DFT results

NiTa8C4S8 (P-3m1) was studied in r2SCAN, where its ρ equals 9.18 g/cm³, its energy relative to the most stable decomposition products equals 38 meV per atom, its energy of cohesion equals 6.82 eV per atom and its electronic density of states at the Fermi level N(EF) equals 0.26 per eV per atom.
HfTaFe4 (P-3m1) was studied in r2SCAN, where its ρ equals 11.57 g/cm³, its energy relative to the most stable decomposition products equals 13 meV per atom, its energy of cohesion equals 5.66 eV per atom and its electronic density of states at the Fermi level N(EF) equals 0.70 per eV per atom.
Within r2SCAN+rVV10, Ga2GeTe (P-4m2, no. 115) is found to have a ρ of 5.40 g/cm³, an energy relative to the most stable decomposition products of 10 meV per atom and an energy of cohesion of 3.37 eV per atom.
Within r2SCAN, Cu3Ga (Fm-3m) is found to have a ρ of 8.89 g/cm³, an energy relative to the most stable decomposition products of 20 meV per atom, an energy of cohesion of 3.72 eV per atom and an electronic density of states at the Fermi level N(EF) of 0.26 per eV per atom.
Cd2Zn2TeS3 (C2) was studied in r2SCAN+rVV10, where its ρ equals 5.00 g/cm³, its energy relative to the most stable decomposition products equals 55 meV per atom and its energy of cohesion equals 2.98 eV per atom.
Y6C3Te2 (P-3m1) was studied in rev-vdW-DF2, where its ρ equals 5.59 g/cm³.
Within r2SCAN, Zr4C2O (C2/m) is found to have a ρ of 6.61 g/cm³, an energy relative to the most stable decomposition products of 55 meV per atom and an electronic density of states at the Fermi level N(EF) of 0.35 per eV per atom.
BiCl3 (Pnma, no. 62) (no spin) was studied in r2SCAN+rVV10, where its ρ equals 5.04 g/cm³ and its energy of cohesion equals 2.84 eV per atom. Experiment gives BiCl3 (Pna21) a cohesive energy of 951.2 kJ/mol, or 2.465 eV per atom (298 K, enthalpy of atomisation at 298.15 K). Experiment gives BiCl3 (phase not stated) a density of 4.75 g/cm³ (298 K).
Within r2SCAN, SmFeAl4 (Pmma, no. 51) is found to have a ρ of 4.95 g/cm³, an energy relative to the most stable decomposition products of 39 meV per atom and an electronic density of states at the Fermi level N(EF) of 0.38 per eV per atom.
Cu2HgSnSe2S2 (C2) was studied in r2SCAN, where its ρ equals 6.05 g/cm³, its energy relative to the most stable decomposition products equals 20 meV per atom, its energy of cohesion equals 3.17 eV per atom and its electronic density of states at the Fermi level N(EF) equals 0.01 per eV per atom.
BiTi8O7 (Cmmm) was studied in r2SCAN, where its ρ equals 5.89 g/cm³, its energy relative to the most stable decomposition products equals 29 meV per atom, its energy of cohesion equals 6.18 eV per atom and its electronic density of states at the Fermi level N(EF) equals 0.44 per eV per atom.
Within r2SCAN, Hf2ZrSnN (Cmcm, no. 63) is found to have a ρ of 10.85 g/cm³, an energy relative to the most stable decomposition products of 49 meV per atom, an energy of cohesion of 6.34 eV per atom and an electronic density of states at the Fermi level N(EF) of 0.46 per eV per atom.
Within r2SCAN, Zr4NiGe (P4/mcc, no. 124) is found to have a ρ of 7.10 g/cm³, an energy relative to the most stable decomposition products of 44 meV per atom, an energy of cohesion of 5.73 eV per atom and an electronic density of states at the Fermi level N(EF) of 0.86 per eV per atom.
BaTa2O6 (P-31m, no. 162) was studied in r2SCAN, where its ρ equals 7.02 g/cm³, its energy relative to the most stable decomposition products equals 17 meV per atom and its energy of cohesion equals 7.15 eV per atom. Measurements on BaTa2O6 (hexagonal, P6/mmm) find a density of 7.65 g/cm³ (experimental density).
LaVO3 (Pnma) was studied in r2SCAN, where its ρ equals 6.56 g/cm³, its energy relative to the most stable decomposition products equals -53 meV per atom and its energy of cohesion equals 6.71 eV per atom.
Within r2SCAN, RbGdSe2 (R-3m, no. 166) is found to have a ρ of 5.30 g/cm³, an energy relative to the most stable decomposition products of -190 meV per atom and an energy of cohesion of 4.46 eV per atom.